Calculated properties

formula, symmetry, case, method, work function [eV]
FePd13, C2/m, (110) surface, DFT (r2SCAN), 4.81
La₃₂CTe₂₃, I4̄, (100) face, r2SCAN+rVV10, 3.16
YPbGe₂, Cmcm, (010) face, DFT (LDA), 4.06
antiperovskite La₃InN, -, (211) face, DFT (r2SCAN), 2.53
Y3Pd5, Cmcm, (113) surface, DFT (r2SCAN), 3.51
Nb₃PbC₂S₂, R3̄m, (0001) face, DFT (r2SCAN), 3.54
La6IrGa2, P-62m, (10-10) surface, DFT (r2SCAN), 2.44
LiCu3, Pmmn, (121) surface, DFT (r2SCAN), 3.90
HfNi₃, I4/mmm, "(116) face, nonmagnetic calculation", DFT (r2SCAN), 4.63
Ca₂Hf₉P₁₂, C2/m, (001) face, DFT (r2SCAN), 1.46
NaHf₂NS₂, P3̄m1, (011̄2) face, DFT (r2SCAN), 2.84
CoPd, Cmcm, (010) face, RPBE, 4.56